Calculated properties

ordered BeSe0.25S0.75 in I-42m by HSE06 hybrid DFT => formation energy per atom -1.1 eV atom⁻¹
AlHfZn2 in P4/mmm by DFT (PBEsol) => shear modulus 78 GPa, Young's modulus of elasticity 191 GPa
C5A3 (Al6Ca5O14) by HSE06 hybrid DFT => calculated minimum direct band gap 6.00 eV
CSi in Pbam, carriers: holes by a thermal average over PBEsol's bands (fitted to HSE06's) => hole conductivity effective mass (HSE06 bands) 0.890 m_e
GeLaP3PbS12Sn2 in P1 by SCAN => atomic volume 24 A^3/atom
NbO4Tm in C2/c by r2SCAN meta-GGA => formation energy per atom -3.5 eV atom⁻¹
K2MgSiTe4 in I-42m by DD-r2SCANH with spin-orbit coupling => Eg^dir − Eg (DD-r2SCANH) 0.12 eV
AsSi in R3m by r2SCAN+rVV10 => bulk modulus 38 GPa
Sc2TeSe2 in Immm by HSE06 hybrid DFT => calculated minimum direct band gap 2.06 eV
CuGd2O6Ti in P21/m, (121) slab by r2SCAN meta-GGA => surface energy per unit area 1.1 J/m^2
N3NbTi4 in P63/mmc by r2SCAN meta-GGA => net magnetic moment μ 0.0 Bohr magnetons per atom
Co2HfSb2Zr in P-4m2, (001) slab, spin-unpolarized by r2SCAN meta-GGA (remark: may be polar) => surface energy per unit area 2.1 J/m^2
Bi2CaNa4 in P21/m by HSE06+D3 => calculated minimum direct band gap 0.66 eV, density ρ 4.76 g/cm³, energy above the convex hull of competing phases 32 meV per atom
Co3Ge2Sn in P-62m by r2SCAN meta-GGA => atomic volume 15 A^3/atom
BaNbSe4Ta in Pbcm by r2SCAN for the defects, against the other code's G0W0 band edges => p-type doping limit above the G0W0 VBM -1.45 eV, n-type dopability limit EC − EF (EC from one-shot GW) 0.91 eV
ClO3F in R3m by r2SCAN+rVV10 => density ρ 2.16 g/cm³, energy above the convex hull of competing phases 80 meV per atom, cohesive energy (E_coh) 2.34 eV atom⁻¹ [experimental value: ClO3F (tetragonal): density = 2.19 g/cm³ (powder, low-temperature solid)]